hexagonal In2S5Zn2 (space group P6_3mc, #186); HSE06 + spin-orbit coupling; intrinsic carrier concentration at 600 K 8.1e+15 cm^-3; intrinsic carrier concentration at 900 K 2.3e+17 cm^-3